Computed values

Compound, Space group, Method, ΔH_f [eV atom⁻¹]
Sc4Pt2In, P63/mmc, r2SCAN meta-GGA, -0.93